[OFR2] Ta2V3Mo [R-3m]: density of states within about 0.2 eV of the Fermi level = 0.563 states/eV per atom
[OFR2] ordered ScTe0.5S0.5 [P63/mmc], -3.6% equibiaxial strain in (0001), other strain components zero: density of states within about 0.2 eV of the Fermi level = 0.283 states/eV per atom, energy relative to the unstrained cell = 36.13 meV/atom, mean in-plane stress, positive in tension = -8.379 GPa
[OFR2] Ta3Sb2 [R-3m], on the lattice of Sc3Sb2: density of states within about 0.2 eV of the Fermi level = 0.716 states/eV per atom
[HSE] Cr3C [Immm]: density of states within about 0.2 eV of the Fermi level = 0.583 states/eV per atom, mean Fermi velocity = 4.428 10⁵ m/s
[rev-vdW-DF2] MgCuAl [I4mm], on the lattice of MgZnAl: density of states within about 0.2 eV of the Fermi level = 0.361 states/eV per atom
[vdW-DF3-opt2] YScPd2 [Fm-3m]: density of states within about 0.2 eV of the Fermi level = 0.674 states/eV per atom, mean Fermi velocity = 5.919 10⁵ m/s
[HSE] Ti2Pd3 [C2/m] (remark: doubtful: it relaxed to a cell whose proportions differ from the given one's by over 8%): density of states within about 0.2 eV of the Fermi level = 0.453 states/eV per atom
[GGA-PBEsol] Ag3CuAu2Sn2 [Amm2], in the unit cell of Ag3CuNi2Sn2: density of states within about 0.2 eV of the Fermi level = 0.245 states/eV per atom
[GGA-PBEsol] In4NPAs2 [R3m], +2% strain applied along the [1-100] axis: density of states within about 0.2 eV of the Fermi level = 0.094 states/eV per atom, energy relative to the unstrained cell = 1.847 meV/atom, uniaxial stress, positive in tension = 1.268 GPa
[optB88-vdW] Mg3Y2Sc [P4/mmm]: density of states within about 0.2 eV of the Fermi level = 1.298 states/eV per atom
[HSE12s] Si5C3 [R3m], +2% uniaxial strain along [0001]: density of states within about 0.2 eV of the Fermi level = 0.170 states/eV per atom
[HSE] ordered BaFeRhAs1.5P0.5 [C2]: density of states within about 0.2 eV of the Fermi level = 0.319 states/eV per atom